DFT results

r²SCAN+D3(BJ) run on HfS₃SeZr (space group Cm) finished: mean distance from Se to its 3 nearest neighbours = 2.672 Å